Calculated properties

compound; symmetry; system; method; remark; result
cubic Cl6 Rb2 Ta1(111); Fm-3m; film thickness 11.5 Å; DFT-LDA; doubtful; work function φ 3.63 eV
rhombohedral Al1 B1 N2; R3m; neutral vacancy on the Al sublattice, 64-atom supercell; r2SCAN meta-GGA; -; "total spin moment m_s of the cell 2.999 μ_B; max. atomic spin moment m_s 0.615 μ_B"
orthorhombic Ga1 In3 S1 Se3; Pmc2_1; -; rVV10; without LO-TO splitting; highest optical phonon frequency at Γ 274 cm-1
U2Sb2BiAs; P-4m2; -; PBEsol+SOC; -; "N(E) within ~0.4 eV of E_F 1.662 states/eV per atom; max. atomic spin moment m_s 1.314 μ_B; largest absolute orbital contribution to an atom's magnetic moment 2.383 μ_B"
cubic B6 Co23; Fm-3m; Ge atom occupying a Co lattice site (next to 3 B), on 1 of 23 sublattice sites; r²SCAN+rVV10; doubtful: it includes the strain energy of another functional's geometry; substitution energy E_sub 1.07 eV
SrB2C2; P4/mbm; (100) surface, 8.1 Å film; r2SCAN meta-GGA; -; calculated lowest direct bandgap 1.779 eV
orthorhombic Al5 Ga3 P8; Amm2; Si atom occupying a P lattice site (site 5 of 6), on 1 of 16 sublattice sites; DD-PBE0; -; "calculated widest band gap in the vicinity of the Fermi level 1.188 eV; calculated occupied-unoccupied gap 0.000 eV; max. atomic spin moment m_s 0.155 μ_B"
trigonal Cr4 Mo3 V2(10-10); P-3m1; film thickness 7.3 Å; r2SCAN meta-GGA; -; "⟨d_NN⟩ 2.406 Å; separation of the film's two opposite outermost atomic planes 5.962 Å; shortest interatomic distance 2.267 Å"
UPdSb2; P4/nmm; neutral Pd interstitial, 32-atom cell, from the pure elements; r2SCAN meta-GGA; doubtful: it includes the strain energy of another functional's geometry; energy of formation -1.50 eV
orthorhombic Cd1 F4 Ni1(010); Cmmm; film thickness 10.4 Å; DFT (PBEsol); -; max. atomic spin moment m_s 1.671 μ_B
monoclinic C1 N1 Ta4; C2/m; neutral H interstitial, supercell size: 36 atoms, reference: pure elements; r2SCAN meta-GGA; -; energy of formation 0.14 eV
tetragonal Al1 Y2 Zn1(110); P4/mmm; film thickness 7.5 Å; HSE06 hybrid DFT; -; N(E) within ~0.2 eV of E_F 0.589 states/eV per atom